{"compound": "vacancy-compensated Ba-doped Pca2₁ HfO2, Ba on 3.12% of cation sites and vacancies on 1.56% of O sites", "system": "(001) thin film, in-plane biaxial strain +3%, one Hf31BaO63 quasirandom supercell, homogeneous ferroelectric switching along the Pbcm path in which O²⁻ penetrates the cation planes", "method": "r²SCAN+rVV10", "remark": "not checked against measurements", "switching barrier [meV per formula unit]": 170.3, "energy of the reversed state relative to the start, with the dopants left in place [meV per formula unit]": 0.0, "spontaneous polarization (half the charge switched along c) [μC/cm²]": 72.5}
{"compound": "wurtzite Al0.75Sc0.25N with 16.7% Ga on the cation sublattice", "system": "(0001) film, 0% biaxial strain, Al28Sc12Ga8N48 SQS cell, homogeneous polarization switching via the h-BN-like structure", "method": "HSE06 on r²SCAN+rVV10 geometries", "remark": "not checked against measurements", "switching barrier [meV per formula unit]": 331.8}
{"compound": "polar orthorhombic (Pca21) HfO2 with Mg on 3.12% of the cation sites and compensating vacancies on 1.56% of the O sites", "system": "(001) film at +3% biaxial strain, one quasi-random Hf31MgO63 cell, uniform polarization reversal with oxygen crossing the cation planes, through Pbcm", "method": "HSE06 on r²SCAN+rVV10 geometries", "remark": "not checked against measurements", "switching barrier [meV per formula unit]": 206.3}
{"compound": "polar orthorhombic (Pca21) HfO2 with Ca on 3.12% of the cation sites and compensating vacancies on 1.56% of the O sites", "system": "(001) film at -2% biaxial strain, one quasi-random Hf31CaO63 cell, lowest unconstrained path found for polarization reversal in 32 formula units", "method": "r²SCAN", "remark": "not checked against measurements", "switching barrier [meV per formula unit]": 30.4}
{"compound": "polar orthorhombic (Pca21) HfO2 with Sr on 6.25% of the cation sites and compensating vacancies on 3.12% of the O sites, with the dopants filling adjacent cation planes in turn, normal to the polar phase's b axis", "system": "stress-free, Hf30Sr2O62 cell, uniform polarization reversal with oxygen crossing the cation planes, through Pbcm", "method": "r²SCAN+rVV10", "remark": "not checked against measurements", "switching barrier [meV per formula unit]": 200.7, "energy of the reversed state relative to the start, with the dopants left in place [meV per formula unit]": -0.1, "spontaneous polarization (half the charge switched along c) [μC/cm²]": 64.9}
{"compound": "wurtzite ZnO with 16.7% Mg on the cation sublattice", "system": "(0001) film, +1% biaxial strain, Zn40Mg8O48 SQS cell, homogeneous polarization switching via the h-BN-like structure", "method": "PBEsol", "remark": "not checked against measurements", "switching barrier [meV per formula unit]": 173.6, "energy of the reversed state relative to the start, with the dopants left in place [meV per formula unit]": -0.1}
{"compound": "polar orthorhombic (Pca21) Hf0.5Zr0.5O2 with La on 6.25% of the cation sites and compensating vacancies on 1.56% of the O sites", "system": "(111) film at 0% biaxial strain, one quasi-random Hf15Zr15La2O63 cell, uniform polarization reversal through the tetragonal structure", "method": "PBEsol", "remark": "not checked against measurements; the tetragonal structure is distorted", "switching barrier [meV per formula unit]": 52.5, "energy of the reversed state relative to the start, with the dopants left in place [meV per formula unit]": 39.4, "spontaneous polarization (half the charge switched along c) [μC/cm²]": 47.8}
{"compound": "polar orthorhombic (Pca21) ZrO2 with Y on 6.25% of the cation sites and compensating vacancies on 1.56% of the O sites", "system": "(111) film at -3% biaxial strain, one quasi-random Zr30Y2O63 cell, lowest unconstrained path found for polarization reversal in 32 formula units", "method": "PBEsol", "remark": "not checked against measurements; the path passes a structure below both polar states", "switching barrier [meV per formula unit]": 13.7}